Simulation summary

[r2SCAN meta-GGA] tetragonal IrRu2Y3 (No. 123): bandwidth of hyperbolic dispersion = 0.00 eV, absorptive part ε_2 of the interband dielectric function averaged from 800 to 2500 nm = 23
[r2SCAN meta-GGA] orthorhombic Rh5Ca2B4 (No. 69): bandwidth of hyperbolic dispersion = 0.00 eV, absorptive part ε_2 of the interband dielectric function averaged from 800 to 2500 nm = 22
[r²SCAN+rVV10] SrCu2Sb2O4Se2 (I4/mmm): bandwidth of hyperbolic dispersion = 0.41 eV, absorptive part ε_2 of the interband dielectric function averaged from 800 to 2500 nm = 7.5
[r2SCAN meta-GGA] Sr2Pd3InSn4 (P-4m2): bandwidth of hyperbolic dispersion = 0.00 eV, absorptive part ε_2 of the interband dielectric function averaged from 800 to 2500 nm = 31
[r2SCAN meta-GGA] rhombohedral AuNi2Ge4 (No. 166): bandwidth of hyperbolic dispersion = 0.00 eV, absorptive part ε_2 of the interband dielectric function averaged from 800 to 2500 nm = 36
[r2SCAN meta-GGA] tetragonal Ga6Sr (No. 123): bandwidth of hyperbolic dispersion = 0.00 eV, absorptive part ε_2 of the interband dielectric function averaged from 800 to 2500 nm = 28
[r2SCAN meta-GGA] tetragonal GaAu4Sr2Si3 (No. 115): bandwidth of hyperbolic dispersion = 0.00 eV, absorptive part ε_2 of the interband dielectric function averaged from 800 to 2500 nm = 23
[r2SCAN meta-GGA] Sc3Au2Al (P4/mmm): bandwidth of hyperbolic dispersion = 0.00 eV, absorptive part ε_2 of the interband dielectric function averaged from 800 to 2500 nm = 28
[r2SCAN meta-GGA] tetragonal Ga2Zn2Sr (No. 139): bandwidth of hyperbolic dispersion = 0.00 eV, absorptive part ε_2 of the interband dielectric function averaged from 800 to 2500 nm = 23
[r²SCAN+rVV10] tetragonal Ca2As2Te (No. 139): bandwidth of hyperbolic dispersion = 2.20 eV, absorptive part ε_2 of the interband dielectric function averaged from 800 to 2500 nm = 6.7
[r2SCAN meta-GGA] Sr4Ir3C5 (C2/m): bandwidth of hyperbolic dispersion = 0.72 eV, absorptive part ε_2 of the interband dielectric function averaged from 800 to 2500 nm = 9.1
[r2SCAN meta-GGA] tetragonal NiCaAs2 (No. 129): bandwidth of hyperbolic dispersion = 0.32 eV, absorptive part ε_2 of the interband dielectric function averaged from 800 to 2500 nm = 28
[r²SCAN+rVV10] tetragonal Bi2PtCa (No. 129): bandwidth of hyperbolic dispersion = 0.00 eV, absorptive part ε_2 of the interband dielectric function averaged from 800 to 2500 nm = 40
[r2SCAN meta-GGA] La2Zn7Ga (P-4m2): bandwidth of hyperbolic dispersion = 0.00 eV, absorptive part ε_2 of the interband dielectric function averaged from 800 to 2500 nm = 33
[r2SCAN meta-GGA] orthorhombic Zn6Ni6Y (No. 71): bandwidth of hyperbolic dispersion = 0.00 eV, absorptive part ε_2 of the interband dielectric function averaged from 800 to 2500 nm = 47
[r2SCAN meta-GGA] rhombohedral BiMg5 (No. 155): bandwidth of hyperbolic dispersion = 0.00 eV, absorptive part ε_2 of the interband dielectric function averaged from 800 to 2500 nm = 65